- Cs3 Fe5 O12 [Pm, monoclinic]: r²SCAN+U volumetric mass density 4.59 g/cm3, energy above the lowest-energy combination of other phases 180 meV per atom
- CoThI5Br [P-1]: r²SCAN+U calculated min. direct gap 2.36 eV
- KBePO4 [P63]: DFT (PBE) formation enthalpy -2.46 eV per atom
- As3 La3 Sb2 Ta1 [P6₃/mcm, hexagonal]: r2SCAN meta-GGA formation enthalpy -1.25 eV per atom